Simulation summary

ZrPt2Si2 [P4/nmm], (100) surface, 5.8 Å film; r2SCAN; surface energy 1.85 J/m2
V-Rh compound VRh [Cmmm, #65], (100) facet, 14.4 Å slab; HISS (remark: doubtful: it includes the strain energy of another functional's geometry); surface energy 3.34 J/m2
Ru-Co-Ni-Al compound Ru2CoNi2Al5 [P4mm, #99], (110) facet, 6.2 Å slab; r2SCAN; surface energy 2.15 J/m2
tantalum niobium silicide (Ta2NbSi2) [P4/mbm, #127], (100) facet, 10.0 Å slab; PET-OMAD-S (machine-learned potential); surface energy 2.68 J/m2